Simulation summary

| Crystal | Symmetry | System | Functional | Remark | Result |
|---|---|---|---|---|---|
| MnP-type WP | - | +1.5% uniaxial strain along [010], other dimensions held | DFT-PBEsol | - | density of states within about 0.2 eV of the Fermi level 0.402 states/eV per atom; energy relative to the unstrained cell 3.195 meV/atom; uniaxial stress, positive in tension 4.813 GPa |
| FeGa12 | Im-3 | on the lattice of FeAl12 | DFT-PBEsol | - | density of states within about 0.4 eV of the Fermi level 0.370 states/eV per atom |
| Ru2PtNiAl4 | P4mm, No. 99 | on the lattice of Ru2CoNiAl4 | hybrid DFT (HSE06) | - | density of states within about 0.2 eV of the Fermi level 0.234 states/eV per atom |
| Cs2CdPbO4 | P1, No. 1 | - | MACE-MPA-0 (machine-learned potential) | - | volume 18.8 Å³/atom |
| GdCoPb5 | P4/mmm | +2% biaxial strain in the (001) plane, other dimensions held | SevenNet-l3i5 (machine-learned potential) | - | energy relative to the unstrained cell 7.348 meV/atom; mean in-plane stress, positive in tension 2.053 GPa |
| MgPd5Sn | P4/mmm | - | DFT (r2SCAN) | - | density of states within about 0.2 eV of the Fermi level 0.523 states/eV per atom; shear modulus (Hill average) 38.78 GPa; Young's modulus (Hill average) 106.2 GPa; elastic constant C11 165.7 GPa; elastic constant C12 103.5 GPa; elastic constant C13 130.5 GPa |
| Al3B4Sb5As2 | Imm2, No. 44 | - | DFT-PBEsol | - | calculated band gap 0.00 eV |
| TiVGe4 | F222 | +0.8% biaxial strain in the (001) plane | optB88-vdW | - | calculated band gap 0.00 eV |
| Cu2Ni3Sn2 | C2/m, No. 12 | at 9 GPa | hybrid DFT (HSE06) | - | density of states within about 0.2 eV of the Fermi level 0.304 states/eV per atom |
| InAl5As5Sb | Cm | +1.6% uniaxial strain along [010], other dimensions held | B1WC | - | calculated band gap 1.71 eV |
| CBr4N2S3 | Pna2_1, No. 33 | at 3 GPa | PET-OMAD-S+D3(BJ) (machine-learned potential) | without LO-TO splitting | highest zone-center phonon frequency 1341 cm-1 |
| YSc2Ga3N6 | Cm, No. 8 | - | PET-MAD-S 1.6 (machine-learned potential) | - | volume 11.2 Å³/atom |
| Ge2Bi2Se5 | - | 2D form, +0.5% biaxial strain in its plane | hybrid DFT (HSE06) | - | mean distance to the nearest neighbour 2.832 Å; height between the outermost atoms 13.40 Å; shortest distance from Ge to its first shell of neighbours 2.830 Å; longest distance from Ge to its first shell of neighbours 2.846 Å |
| K3TaSeTe3 | R3m, No. 160 | - | GLLB-SC | - | calculated band gap 2.42 eV |
| AgCuZnSiS4 | I-4, No. 82 | - | DFT (r2SCAN) | - | mean electron effective mass 0.23 m_e |
| MgCdHg2Te4 | P4mm, No. 99 | - | DFT-PBEsol | - | formation energy -0.29 eV/atom |
| NaSr2Fe2N3 | Cc | - | DFT-PBEsol | - | largest spin moment on one atom 1.875 μB |
| Ag8Cu | C2/m, No. 12 | - | DFT-PBEsol | - | formation energy 0.03 eV/atom |
| CdZnTe2 | P-4m2 | +3% uniaxial strain along [110], other dimensions held | AM05 | - | mean electron effective mass 0.06 m_e |
| PdAgZnAl | F-43m, No. 216 | - | PET-OMat-S (machine-learned potential) | - | lowest optical phonon at the zone centre (negative if imaginary) 108.0 cm⁻¹ |
| W7Co6 | R-3m, No. 166 | - | DFT-PBEsol | - | calculated band gap 0.00 eV |
| PtNi2In4 | R-3m, No. 166 | - | DFT (r2SCAN) | - | volume 19.3 Å³/atom |
| Ca8Rh | Fm-3m | - | PET-OMat-S (machine-learned potential) | - | lowest optical phonon at the zone centre (negative if imaginary) 58.36 cm⁻¹ |
| CoPtPd2 | I-4m2, No. 119 | - | EAM (force field) | - | lowest optical phonon at the zone centre (negative if imaginary) 122.6 cm⁻¹ |
| YSc2Pb4 | Immm, No. 71 | - | PET-OMat-S (machine-learned potential) | doubtful: it relaxed to a cell whose proportions differ from the given one's by over 8% | volume 28.3 Å³/atom |
| Co2AgCu | P4mm | - | DFT (LDA) | - | lowest optical phonon at the zone centre (negative if imaginary) 109.9 cm⁻¹ |
| Hf2RuPt | Pmmm, No. 47 | - | DFT (r2SCAN) | - | volume 17.5 Å³/atom |
| H8TiN2F6 | P-3m1 | at 1 GPa | HSE06+D3 | - | calculated smallest direct gap 7.213 eV; median energy of the optical transitions 14.78 eV |
| Pd5Ag2Te | I4mm | +1.2% uniaxial strain along [001] | rSCAN | - | density of states within about 0.2 eV of the Fermi level 0.422 states/eV per atom |
| BaSrP2F10 | Imm2, No. 44 | - | DFT (r2SCAN) | - | formation energy -3.09 eV/atom |
| Ti2MoWAg6Al6 | Fmmm | -2.4% uniaxial strain along [010] | DFT-PBEsol | - | longest distance from Al to its first shell of neighbours 2.899 Å; mean transverse strain 0.862 % |
| Pb2HgSTeSe | Cm | - | r2SCANh | - | volume 29.0 Å³/atom |